HSE06+D3 gives ordered SnS1.5Se0.5 (space group P1, no. 1) an energy relative to the P-1 order of 2.260 meV/atom.